Computed values

compound, symmetry, case, theory, remark, highest zone-center phonon [cm-1]
CdBeZn2S4, P3m1, +6.75% shear strain between [1-100] and [0001], r²SCAN, without LO-TO splitting, 590
Se5S3, P1, at 4 GPa, rVV10, without LO-TO splitting, 381
SrMg2Ti2O7, Imm2, -, MACE-MPA-0 (machine-learned potential), without LO-TO splitting, 746
tetragonal AgNi2VS4, No. 111, -, r²SCAN, without LO-TO splitting, 441
tetragonal ScW, No. 129, in the TiW lattice, PET-OMat-S (machine-learned potential), without LO-TO splitting, 308
tetragonal AuIn3P2Se2, No. 115, -, MACE-MPA-0 (machine-learned potential), without LO-TO splitting, 304
hexagonal CsAlSi, No. 194, -, GGA-PBEsol, without LO-TO splitting, 432
tetragonal Hf4TaW3Si4, No. 121, -1.5% (001) biaxial strain, r²SCAN, without LO-TO splitting, 385